Calculated properties

Ba<sub>3</sub>InSe<sub>4</sub>Cl (I4/mcm, No. 140), neutral barium vacancy defect (VBa) (9-fold site), 36-atom cell / DD-PBE0 / calculated widest band gap in the vicinity of the Fermi level: 2.873 eV / largest local spin magnetic moment μ<sub>spin</sub>: 0.173 μ_B